Simulation summary

| crystal | space group | case | theory | calculated energy band gap [eV] |
|---|---|---|---|---|
| MgSc2Ir | - | (110) film, about 9 Å thick (on the ordered crystal's own axes), with Rh for the outermost Ir | HISS | 0.00 |
| AsLi$_2$S$_4$Tl | I-42m | (100) facet, film 16.5 angstroms in thickness | HSE06 | 2.48 |
| Y2CoIr2Rh | C2/m | - | WC | 0.00 |
| Ge$_4$MoW | - | (110) surface slab, roughly 9 angstroms thick | HSE06 | 0.00 |